Task: estimate the HSE06 on r2SCAN geometries result for an O atom (bonded to 3 In and 1 Zn; 3.19 Å from the defect) at an O vacancy (charge +2; the missing O was bonded to 2 In and 2 Zn; nearest metals Zn at 2.0 Å, In at 2.2 Å, Zn at 2.3 Å, In at 2.4 Å and In at 3.6 Å) in non-crystalline In-Zn oxide of metal composition In:Zn = 2:1 (remark: such values missed their lab check; a learned potential made the glass; includes a lasting rearrangement of the glass).
Answer: ¹⁷O quadrupole coupling constant (C_Q) 3.75 MHz

Task: estimate the r2SCAN result for an O atom (bonded to 2 Ga and 1 Zn; 2.77 Å from the defect) at an O vacancy holding one H (charge -1; as H on metal; the missing O was bonded to 2 Ga and 1 Zn; nearest metals Ga at 1.5 Å, Ga at 1.6 Å, Zn at 2.0 Å, Ga at 3.5 Å and Zn at 3.5 Å) in amorphous multicomponent oxide with In, Ga and Zn cations in a mole ratio of 1:3:2 (remark: such values missed their lab check; a learned potential made the glass; metals trap two of the electrons, and in HSE06 such forms are almost never as stable as charge +1).
Answer: ¹⁷O quadrupole coupling constant (C_Q) 4.36 MHz and quadrupole asymmetry parameter η 0.46

Task: estimate the HSE06 on r2SCAN geometries result for an O atom (bonded to 2 In and 2 Zn; 3.89 Å from the defect) at an O vacancy with one H 3.3 Å away (charge -1; as H on metal; the missing O was bonded to 2 In and 2 Zn; the metals nearest to the vacant site are In at 1.6 Å, Zn at 1.8 Å, Zn at 2.0 Å, Zn at 2.3 Å and Zn at 3.6 Å) in amorphous multicomponent oxide with In, Ga and Zn cations in a mole ratio of 5:1:6 (remark: such values missed their lab check; a learned potential made the glass; it may ionize in a larger cell; metals trap two of the electrons, and in HSE06 such forms are almost never as stable as charge +1).
Answer: ¹⁷O quadrupole coupling constant (C_Q) -2.27 MHz

Task: estimate the LAK on r2SCAN geometries result for an O atom (bonded to 2 Ga and 1 Zn; 3.32 Å from the defect) at interstitial H (charge +1; as a hydroxyl; nearest metals Zn at 2.4 Å, In at 2.5 Å, Zn at 2.5 Å, Ga at 2.6 Å and Zn at 2.7 Å) in amorphous multicomponent oxide with In, Ga and Zn cations in a mole ratio of 3:2:1 (remark: such values missed their lab check; a learned potential made the glass).
Answer: ¹⁷O quadrupole coupling constant (C_Q) 5.51 MHz

Task: estimate the HSE06 on r2SCAN geometries result for an O atom (bonded to 3 Ga at 1.82 to 2.03 Å) in non-crystalline Ga-Zn oxide of metal composition Ga:Zn = 2:1 (defect-free, quenched sample 3) (remark: such values missed their lab check; a learned potential made the glass; the sign means little, as η is near 1).
Answer: ¹⁷O quadrupole coupling constant (C_Q) 3.91 MHz

Q: What does r2SCAN give for an O atom (bonded to 4 Zn at 1.96 to 2.03 Å) in amorphous Ga-Zn oxide (Ga:Zn = 1:5) (defect-free, quenched sample 5) (remark: such values missed their lab check; a learned potential made the glass)?
A: The ¹⁷O quadrupole coupling constant (C_Q) is -1.71 MHz and the quadrupole asymmetry parameter η is 0.22.

Task: estimate the r2SCAN result for an O atom (bonded to 1 Ga and 2 Zn; to 1 Ga and 3 Zn without the defect; 3.55 Å from the defect) at interstitial H (charge -1; as a hydroxyl; nearest metals In at 2.3 Å, Ga at 2.5 Å, Ga at 2.6 Å, Ga at 2.7 Å and Zn at 3.0 Å) in amorphous multicomponent oxide with In, Ga and Zn cations in a mole ratio of 2:3:1 (remark: such values missed their lab check; a learned potential made the glass; metals trap two of the electrons, and in HSE06 such forms are almost never as stable as charge +1; includes a lasting rearrangement of the glass).
Answer: ¹⁷O quadrupole coupling constant (C_Q) 4.43 MHz and quadrupole asymmetry parameter η 0.42

Q: What does HSE06 on r2SCAN geometries give for an O atom (bonded to 3 Ga; 2.93 Å from the defect) at an O vacancy (charge 0; the missing O was bonded to 3 Ga and 1 Zn; nearest metals Ga at 1.6 Å, Ga at 1.8 Å, Ga at 2.1 Å, Zn at 2.7 Å and Ga at 3.5 Å) in non-crystalline Ga-Zn oxide of metal composition Ga:Zn = 5:1 (remark: such values missed their lab check; a learned potential made the glass)?
A: The ¹⁷O quadrupole coupling constant (C_Q) is 5.94 MHz.

Task: estimate the HSE06 on r2SCAN geometries result for an O atom (bonded to 3 In and 1 Zn at 1.93 to 2.26 Å) in amorphous multicomponent oxide with In, Ga and Zn cations in a mole ratio of 3:1:1 (defect-free, quenched sample 5) (remark: such values missed their lab check; a learned potential made the glass; the sign means little, as η is near 1).
Answer: ¹⁷O quadrupole coupling constant (C_Q) -2.62 MHz

Task: estimate the HSE06 on r2SCAN geometries result for an O atom (bonded to 3 Ga; 3.06 Å from the defect) at an O vacancy (charge 0; the missing O was bonded to 3 Ga; nearest metals Ga at 1.4 Å, Ga at 1.7 Å, Ga at 2.3 Å, Ga at 3.3 Å and Ga at 3.4 Å) in amorphous-phase Ga₂O₃ (remark: such values missed their lab check; a learned potential made the glass; includes a lasting rearrangement of the glass).
Answer: ¹⁷O quadrupole coupling constant (C_Q) 5.16 MHz

Task: estimate the LAK on r2SCAN geometries result for an O atom (bonded to 4 Zn; 3.18 Å from the defect) at an O vacancy holding two H (charge +2; as one H on metal and a hydroxyl; the missing O was bonded to 2 In and 2 Zn; nearest metals Zn at 1.9 Å, Zn at 1.9 Å, In at 2.6 Å, In at 2.9 Å and Zn at 3.3 Å) in non-crystalline In-Zn oxide of metal composition In:Zn = 1:5 (remark: such values missed their lab check; a learned potential made the glass).
Answer: ¹⁷O quadrupole coupling constant (C_Q) -1.71 MHz

Q: What does HSE06 on r2SCAN geometries give for an O atom (bonded to 3 In; to 4 In without the defect; 2.99 Å from the defect) at interstitial H (charge -1; as a hydroxyl; nearest metals In at 2.6 Å, In at 2.6 Å, In at 2.8 Å, In at 2.9 Å and In at 3.3 Å) in non-crystalline In-Ga oxide of metal composition In:Ga = 2:1 (remark: such values missed their lab check; a learned potential made the glass; metals trap two of the electrons, and in HSE06 such forms are almost never as stable as charge +1)?
A: The ¹⁷O quadrupole coupling constant (C_Q) is 2.59 MHz.